Simulation summary

Compound  Space group  Method  Remark  Hole mass (harmonic mean over directions) [m_e]
tetragonal Cs2SnBrI5  No. 107  r2SCAN meta-GGA  doubtful  0.895